We ran DFT-r2SCAN on rhombohedral GaZnAsS (R3m, no. 160) and found that its magnetization M is 0.00 μB/atom. We ran DFT-r2SCAN on trigonal Sn₂Sb₂Te₅ (P3̄m1, no. 164) and found that its magnetization M is 0.00 μB/atom. We ran DFT-r2SCAN on hexagonal Co₃Mg₂Si (P6₃/mmc, no. 194) and found that its magnetization M is 0.00 μB/atom. We ran r2SCAN+rVV10 on tetragonal Nd₄SbTe₃ (I4/mmm, no. 139) (remark: 4f moments left out) and found that its magnetization M is 0.00 μB/atom. We ran r2SCANh on rhombohedral HoKO₂ (R3̄m, no. 166) (remark: 4f moments left out) and found that its magnetization M is 0.00 μB/atom. We ran DFT-r2SCAN on tetragonal Pd₃MgY₂ (P4/mmm, no. 123) and found that its magnetization M is 0.00 μB/atom. When hexagonal Li₆Sb₂As (P6̄2m, no. 189) is calculated with DFT-r2SCAN, the magnetization M is 0.00 μB/atom. We ran r2SCANh on tetragonal HgLiPO₄ (P4̄2₁m, no. 113) and found that its magnetization M is 0.00 μB/atom. When Ag2HgSiSe2S2 (Pmn21) is calculated with r2SCAN+rVV10, the magnetization M is 0.00 μB/atom. When monoclinic AuLaO₃ (C2/m, no. 12) is calculated with DFT-HSE06, the magnetization M is 0.00 μB/atom. We ran HSEsol on rhombohedral ZnBa₂TeO₆ (R3̄m, no. 166) and found that its magnetization M is 0.00 μB/atom. When triclinic Pb₂CuP₂O₈ (P1̄, no. 2) is calculated with r2SCAN+U, the magnetization M is 0.00 μB/atom.